formula  theory  formation energy [eV/atom]
orthorhombic perovskite scandium chromite  DFT (PBE)  -2.72